crystal	system	method	remark	result
an O vacancy with added H near the interface of amorphous SiO2 on amorphous InGaZnO4 (model 2)	0.5 Å into the amorphous InGaZnO4 from interface 2	HSE06 hybrid DFT	one site in one model; the glass itself may hold the carrier; the passivant doesn't stay bonded at the defect; includes a wider rearrangement of the stack; this method missed its lab check	transition level above valence band of amorphous InGaZnO4 (+3/+1) 2.58 eV
an O vacancy near the interface of amorphous HfO2 on amorphous InGaZnO4	6.3 Å into the amorphous InGaZnO4 from interface 1, at a site bonded to 2 Ga + 1 In	HISS	one site in one model; the glass itself may hold the carrier; a nearby site is lower; a lower state of another sort isn't counted; includes a wider rearrangement of the stack; not converged with the cell's size; a lower structure may be missing; the same calculation in HSE06 missed its lab check	transition level above valence band of amorphous InGaZnO4 (+2/0) 2.94 eV
V_O–N complex near the a-Al₂O₃/a-InGaZnO₄ interface	in the amorphous Al₂O₃, 0.4 Å away from interface 2	HSE06 hybrid DFT	one site in one model; a metastable level; includes a wider rearrangement of the stack; this method missed its lab check	transition level above valence band of amorphous InGaZnO4 (+3/+2) 1.55 eV; transition level above valence band of amorphous InGaZnO4 (+2/+1) 2.13 eV; transition level above valence band of amorphous InGaZnO4 (+1/0) 2.09 eV